Simulation summary

Calculations on acetic acid adsorbed on amorphous SiO2 with 4.1 OH per nm² (coverage 0.69 × 10¹⁴ cm⁻², molecular state) with RPA+rSE@PBEsol//r2SCAN+rVV10 (remark: the same calculation in CCSD(T)-corrected RPA+rSE missed its lab check; one small patch, and a learned potential made the glass; the surface is metastable, as it has a lower form) yield a ΔE_ads (negative means binding) of -1.06 eV.